| crystal | case | theory | mean length of the stretching bonds [Å] |
|---|---|---|---|
| α-cristobalite SiO2(101) with 4.9 single silanols per nm² | band of the Si-O stretch of OH bonded to Hf and Si (one mode per cell) at the reacting site before the step O-HfCl3* + H2S → O-HfCl2(SH)* + HCl (earlier: HfCl4 binds at O-H and loses Cl as HCl), 1.6 nm² cell | rev-vdW-DF2 | 1.688 |